Simulation summary

When Zr2Ta3NbN2 (zirconium tantalum niobium nitride) (P4mm) is calculated with r²SCAN+D3(BJ)-ATM, the mean density of states in a window of roughly ±0.4 eV centred on EF is 0.617 states/eV per atom and the energy of mixing ΔE_mix (reference states: ZrNb2N and ZrTa2N, both in space group P4/nmm) is 0.395 meV/atom.

When Ag incorporated on the Ru sublattice (AgRu) in RuZnSn4 intermetallic (I4/mcm) (1 out of 4) is calculated with r2SCAN, the lattice parameter a is 6.821 angstrom, the lattice parameter c is 11.21 angstrom, the ⟨d⟩ from the doped site to its 10 NNs is 2.948 angstrom and the volumetric strain based on volume per atom is 3.800 %.